First-principles data

Task: estimate the DFT (PBE) result for Pt2ZnAg (P4/mmm).
Answer: density of states within about 0.4 eV of the Fermi level 0.447 states/eV per atom

Q: What does DFT (PBEsol) give for Pd2CdHg3Al2 (Pm, No. 6)?
A: The density of states within about 0.4 eV of the Fermi level is 0.335 states/eV per atom and the energy of mixing from PdCd2Al and PdHg2Al in the Pm structure is -12.50 meV/atom.

Task: estimate the WC result for a neutral vacancy (V_Pt) in fcc platinum (supercell size: 27 atoms).
Answer: density of states within about 0.4 eV of the Fermi level 1.473 states/eV per atom

Task: estimate the DFT-LDA result for Br substituting for Te (4-fold site) in a sheet of LaTe3 (1 in 24).
Answer: density of states within about 0.4 eV of the Fermi level 0.673 states/eV per atom

Task: estimate the DFT-LDA result for ZrTi3NbN5 (I4mm, No. 107).
Answer: density of states within about 0.4 eV of the Fermi level 0.414 states/eV per atom

Task: estimate the DFT (PBE) result for Li substituting for Mg (Li_Mg) (13-fold site) in MgAl (P2/m, No. 10) (5.56% Li doping).
Answer: density of states within about 0.4 eV of the Fermi level 0.392 states/eV per atom

Task: estimate the PBE+D3(BJ) result for Cl substituting for Se (next to 3 Pt) in SnPtSe4 (P-3m1) (1 in 16) (remark: doubtful).
Answer: density of states within about 0.4 eV of the Fermi level 0.246 states/eV per atom

Q: What does DFT (PBEsol) give for ε-dititanium nitride?
A: The density of states within about 0.4 eV of the Fermi level is 0.517 states/eV per atom.

Task: estimate the rev-vdW-DF2 result for WN (P63mc).
Answer: density of states within about 0.4 eV of the Fermi level 0.681 states/eV per atom

Task: estimate the DFT (PBE) result for Cr3P (I-4) (remark: doubtful).
Answer: density of states within about 0.4 eV of the Fermi level 1.005 states/eV per atom

Q: What does DFT (PBE) give for TaWTe4 (Pmn21, No. 31)?
A: The density of states within about 0.4 eV of the Fermi level is 0.369 states/eV per atom.

Q: What does SCAN give for spinel LiTi2O4?
A: The density of states within about 0.4 eV of the Fermi level is 0.338 states/eV per atom.

Task: estimate the DFT (PBEsol) result for As substituting for Si (As_Si) in CaF2-type nickel disilicide (1/16 substitution).
Answer: density of states within about 0.4 eV of the Fermi level 0.288 states/eV per atom

Q: What does DFT (PBEsol) give for HfTaNb4N6 (Amm2, No. 38)?
A: The density of states within about 0.4 eV of the Fermi level is 0.279 states/eV per atom.

Task: estimate the DFT-LDA result for a neutral Ga-on-Al antisite (Ga_Al) (site 8 of 8) in GaAl11 (Amm2, No. 38) (supercell size: 36 atoms).
Answer: density of states within about 0.4 eV of the Fermi level 0.381 states/eV per atom

Q: What does rev-vdW-DF2 give for sudovikovite (platinum(IV) selenide) (at a (0001) biaxial strain of +1.5%)?
A: The density of states within about 0.4 eV of the Fermi level is 0.276 states/eV per atom.